First-principles data

the Σ43 (335)[1-10] symmetric tilt grain boundary in diamond-cubic Si was studied in r²SCAN (remark: not checked against measurements; may depend on the cell's size), where its ideal work of separation referenced to relaxed pristine surfaces equals 2.72 J/m^2.